DFT results

formula & symmetry & theory & calculated band gap [eV] \\
\hline
RbBa$_2$V$_2$F$_{11}$ & I4/mmm, #139 & HSE06 & 3.56 \\
LuYO$_3$ & C2, #5 & HSE06 & 5.57 \\
HfZr3N4 & Pm-3m & HSE06 & 0.00 \\
CrSnS$_2$ & C2/m, #12 & r2SCAN & 0.00 \\
Pb$_2$NiPaS$_5$ & Cmc2$_1$, #36 & HSE06 & 1.66 \\
TlMnZrF$_7$ & Cmcm, #63 & HSE06 & 5.73 \\
C$_6$H$_{12}$CuN$_6$O$_{10}$ & P-1, #2 & r2SCAN+U+rVV10 & 2.17 \\
NaV$_3$O$_6$(SO$_4$)$_2$ & R32, #155 & HSE06 & 3.47 \\
Ra$_4$TeSe$_3$ & Pmmm, #47 & HSE06 & 2.79 \\
Cs$_2$NaVO$_4$ & P2$_1$/m, #11 & HSE06 & 5.58 \\
Ca(OH)I & C2/m & HSE06 & 4.94 \\
CaAu$_2$F$_8$ & P4/mcc, #124 & HSE06 & 4.30 \\
K$_2$Al$_2$Si$_3$O$_{10}$ & Fdd2, #43 & HSE06 & 6.54 \\
NaCe4S5 & I4/m & HSE06 & 0.00 \\
C$_{14}$H$_{18}$N$_2$Ni$_2$O$_{14}$ & P-1, #2 & HSE06 & 4.04 \\
Mg$_2$Pt$_2$Zn & Immm, #71 & r2SCAN & 0.00 \\